At the hybrid DFT (HSE06) level, the (110) surface of YScZnIn (F-43m) (7.5 Å film) (remark: doubtful: it includes the strain energy of another functional's geometry) shows a surface energy γ of 1.1 J m-2.
At the BEEF-vdW level, tetragonal Sr4Ag4Te3SBr4 (No. 107) (remark: doubtful: it includes the strain energy of another functional's geometry) shows a ΔE_mix vs. P4/nmm SrAgTeBr and P4/nmm SrAgSBr of 7.114 meV per atom.
According to MACE-MPA-0 (machine-learned potential), the (010) surface of orthorhombic V5Ge (No. 65) (12.2 Å thick) has a surface energy γ of 2.8 J m-2.
At the DFT (r2SCAN) level, a Na_W center in orthorhombic WP2 (No. 36) (1 of 12 replaced) shows an electronic density of states near the Fermi level (within about 0.4 eV) of 0.215 states/eV per atom.
According to hybrid DFT (HSE06), a V_Ga (q = 0) center (site 2 of 3) in monoclinic Ga3Al2BAs6 (No. 5) (72-atom simulation cell) has a calculated maximum gap around the Fermi energy of 1.160 eV and a calculated energy gap between occupied and unoccupied states of 0.000 eV.
At the DFT (PBEsol) level, monoclinic Y2PdGe (No. 11) (remark: without LO-TO splitting) shows an ω_max(Γ) of 186 cm-1.
According to DFT (PBEsol), a Pb_Zn center in wurtzite ZnSe (1 of 18 replaced) has a ΔE_sub of 1.5 eV.
According to r2SCAN+D4, the (110) surface of monoclinic Rb2CdZn2O4 (No. 12) (6.5 Å thick) has a valence band maximum below the vacuum level of 4.2 eV.
According to PBEsol+DMFT, hexagonal Nb2Mn3Al (No. 194) has a maximum PM-phase persistent d-shell moment of 1.223 μ_B, a largest instantaneous d-shell moment m_inst of 2.360 μ_B and a m*/m_band of 2.372.
At the HSE06+D3 level, trigonal ZrMo2O8 (No. 164) shows a calculated maximum gap around the Fermi energy of 4.738 eV and a calculated energy gap between occupied and unoccupied states of 4.738 eV.
According to rev-vdW-DF2, fergusonite LuNbO4 has a calculated maximum gap around the Fermi energy of 3.663 eV and a calculated energy gap between occupied and unoccupied states of 3.663 eV.
At the hybrid DFT (HSE06) level, the (11-20) surface of rhombohedral ZnO (No. 160) (8.1 Å thick) shows a surface energy γ of 1.0 J m-2.
According to r2SCAN+SOC, cubic Rh2NiAl (No. 225) has an electronic density of states near the Fermi level (within about 0.2 eV) of 0.792 states/eV per atom, a maximum spin magnetic moment on a single atom of 1.061 μ_B and a magnitude of the largest atomic orbital magnetic moment of 0.076 μ_B.
At the r2SCAN+rVV10 level, tetragonal La2Cr2CSi2 (No. 139) shows an electronic density of states near the Fermi level (within about 0.4 eV) of 0.765 states/eV per atom.
At the DFT (r2SCAN) level, the (100) surface of tetragonal MgAg2Cu (No. 119) (5.9 Å thick) shows a calculated Eg of 0.0 eV.
At the DFT (PBEsol) level, trigonal SrGa2Si2 (No. 164) shows a ΔEf of -0.2 eV atom⁻¹.
At the DFT (PBEsol) level, rhombohedral RbRuF6 (No. 166) shows a magnetization M of 0.4 μB/atom.
According to DFT (PBEsol), the (11-20) surface of hexagonal Ta3VN4 (No. 187) (4.3 Å thick) has a work function φ of 4.1 eV.
At the PET-OMat-S+D3(BJ) (machine-learned potential) level, monoclinic HgZn4Se3STe (No. 6) shows a cell volume per atom of 24 Å³/atom.
At the HSE12s level, the (110) surface of tetragonal VAgAl2 (No. 123) (3.9 Å thick) shows an electronic density of states near the Fermi level (within about 0.2 eV) of 0.167 states/eV per atom.
At the DFT (LDA) level, the (001) surface of Ba2Si3O8 (P21/c) (13.9 Å film) shows a calculated Eg (direct) of 1.297 eV.
According to GAM, the (11-20) surface of hexagonal ZrTiAs2 (No. 186) (9.2 Å thick) has a calculated Eg of 0.0 eV.
At the DFT (PBEsol) level, orthorhombic LiCu2GaS4 (No. 42) shows a cell volume per atom of 18 Å³/atom.
At the r2SCAN-L level, hexagonal LaPt4Ni (No. 191) shows a cell volume per atom of 18 Å³/atom.